DFT results

diamond-structure Si (Fd-3m) in which Mg replaces 0.781% of the atoms (N_Mg = 3.9×10²⁰ cm⁻³), without spin-orbit coupling, periodic arrangement of neutral dopant atoms, undoped bulk r2SCAN cell dimensions by TASK on r²SCAN geometries (remark: not checked against measurements; its carriers are neither clearly free nor bound) => shift of the conduction band edge on doping (aligned at the host's cores) 0.035 eV, spectral weight kept by the conduction band edge 97 %, share of the conduction band edge on Mg 0.2 %, spin splitting of the conduction band edge (minority minus majority) 0.013 eV
Si-O bond breaking by HF in the water-solvated Si(CH3)F2-OSiH3 cluster model of a low-permittivity organosilicate, with 3 extra explicit water molecules and 1 M etchant, via an associative route by PBE0-D3(BJ)/SMD//B3LYP-D4 (remark: this method missed its lab check) => Gibbs energy of the reactant complex relative to the separated reactants (25 °C) 33.1 kJ/mol, Gibbs energy of the first transition state relative to the separated reactants (Si-F forms and 2 H transfers, 25 °C) 56.0 kJ/mol, Gibbs energy of the first intermediate relative to the separated reactants (adduct, 25 °C) 45.1 kJ/mol, Gibbs energy of the second transition state relative to the separated reactants (H transfer, 25 °C) 52.5 kJ/mol, Gibbs energy of the second intermediate relative to the separated reactants (adduct, 25 °C) 51.0 kJ/mol, Gibbs energy of the third transition state relative to the separated reactants (Si-O breaks, 25 °C) 53.9 kJ/mol
aqueous-phase hydrolysis of the Si-O linkage by water in the SiF3-OSi(OH)3 cluster representing SiO2, microsolvated by 4 additional waters, in pure water, associative channel by ωB97M-V/SMD//B3LYP-D4 (remark: this method missed its lab check; the vibrations don't confirm a saddle) => electronic energy of the first transition state relative to the separated reactants (Si-O forms) -51.8 kJ/mol
cadmium(II) telluride (CdTe), phosphorus dopant on a tellurium site neighboring a phosphorus dopant on a tellurium site (PTe–PTe), charge +1, C2v symmetry, local vibrational mode: the 5th highest of 5, shared by the defect's P and P by r2SCAN meta-GGA => share of the mode's kinetic energy (on one of the defect's two P) 0.42, share of the mode's kinetic energy (on the other of the defect's two P) 0.40, share of the mode's kinetic energy (on a Cd 2.60 Å from the defect's P, the highest in share of 4 such) 0.04, share of the mode's kinetic energy (on a Cd 2.60 Å from the defect's P, the 2nd highest in share of 4 such) 0.04, share of the mode's kinetic energy (on a Cd 2.60 Å from the defect's P, the 3rd highest in share of 4 such) 0.04, share of the mode's kinetic energy (on a Cd 2.60 Å from the defect's P, the 4th highest in share of 4 such) 0.04
amorphous In-Ga-Zn-O (In:Ga:Zn = 1:2:1), Ga atom (bonded to 4 O; 3.76 Å from the defect) at interstitial H (charge -1; as a hydroxyl; nearest metals Zn at 2.5 Å, Zn at 2.5 Å, Ga at 2.6 Å, Ga at 2.6 Å and Ga at 2.9 Å) by r2SCAN meta-GGA (remark: not checked against measurements; a learned potential made the glass; metals trap two of the electrons, and in HSE06 such forms are almost never as stable as charge +1; includes a lasting rearrangement of the glass; without the cell's charged background, about 0.2 eV higher per unit of positive charge; with the core hole its sign may differ) => initial-state Ga 1s binding-energy shift (relative to its element's mean in the defect-free film) 0.03 eV, initial-state Ga 1s binding-energy shift (relative to the same atom without the defect) 0.12 eV
cubic indium sesquioxide, silicon dopant on an indium site neighboring an oxygen self-interstitial (Si_In–O_i), charge +2, C1 symmetry, local vibrational mode: the 3rd highest of 5 by RPBE at r²SCAN's lattice (remark: its lab check passed, but had no case like this) => harmonic wavenumber 672 cm-1
HfS2 (P-3m1) with 2.08% Ta substitution for Hf (3.1×10²⁰ cm⁻³), layered bulk, periodic dopants (q = 0), undoped r2SCAN+rVV10 cell, w/o SOC by LAK on r²SCAN+rVV10 geometries (remark: not checked against measurements; its carriers are neither clearly free nor bound) => magnetic moment per dopant 0.93 μB, magnetic moment on Ta 0.33 μB, magnetic moment on Ta's neighbors 0.00 μB
Si2H6(ads) → 2 SiH3(ads) on NiSi2(111) (Si-terminated) with a preadsorbed Cl coverage of 9.5 nm⁻², cell cross-section 1.15 nm^2 by RPBE//rev-vdW-DF2 (remark: not checked against measurements; the surface itself rearranges; the layer rearranges into a higher form than its reference, and a lower one may exist) => reaction energy (each species adsorbed separately) 2.65 eV
Mg at the Σ9 (221)[1-10] symmetric tilt grain boundary in fcc Ir, substituting on the most open Ir site, one solute atom per 0.89 nm² by r2SCAN meta-GGA (remark: this method missed its lab check) => segregation energy from a substitutional site in bulk Ir (negative if bound) -0.09 eV
tin-oxo resist model compound Sn(CH3)(OH)2-OSn(OH)2CH3 undergoing Sn–O cleavage by HF in aqueous medium, +3 explicit H₂O, c(etchant) = 1 mol/L, metal first coordinates the entering group, alternative to the most favorable path found by LC-ωPBE-D3(BJ)/SMD//B3LYP-D4 (remark: this method missed its lab check; the metal has fewer neighbors than in many solids, so may react far more easily than its film; the metal may hold too few waters; ωB97M-V's barriers on metals are below measured ones; forms with a further bridge, which can be much lower, were left out) => Gibbs energy barrier at 25 °C (largest rise from the reactants or any minimum reached first) 32.6 kJ/mol
germanium (Ge), monovacancy neighboring hydrogen at an interstitial site (V_Ge–H_i), at the measured lattice, charge -2, spin 1/2, about Cs symmetry, nucleus: Ge with 4 Ge at 2.45 to 2.46 Å, 4.27 Å from the atom with the most spin, mean of 2 alike by DD-PBE0 on HSE06 geometries (remark: probably depends on the cell's size; sensitive to the k-mesh) => net spin on the atom (in its Voronoi cell) 0.019 electrons
hafnon (hafnium orthosilicate), aluminum dopant on a silicon site neighboring a vacancy on the oxygen sublattice (AlSi–VO), charge 0, spin 1/2, about Cs symmetry, nucleus: Al with 3 O at 1.72 Å, part of the defect and with the most spin by HSE06 hybrid DFT (remark: the isotropic part lacks core polarization) => isotropic ²⁷Al hyperfine coupling a 320 MHz, axial ²⁷Al hyperfine coupling b (A∥ = a + 2b) 26.7 MHz